DFT results

crystal, space group, case, functional, remark, band gap (at r2SCAN's highest stress) [eV]
Si, Fd-3m, "under (110)[001] shear, all other stress components relaxed", HSE06 on r2SCAN geometries, on a coarse k-mesh that may miss the band edges, 0.00